First-principles data

With PBEsol on HSE06 geometries, we obtain for Zn on Si's site next to interstitial Li in diamond cubic Si [Fd-3m] (charge 0, spin 1/2, about C1 symmetry, nucleus: Si with 4 Si at 2.36 to 2.37 Å, 7.69 Å from the atom with the most spin) (remark: probably depends on the cell's size; the isotropic part lacks core polarization) an isotropic HFCC of ²⁹Si of -5.70 MHz and a ²⁹Si anisotropic hyperfine parameter b (with A∥ = a + 2b) of -2.70 MHz.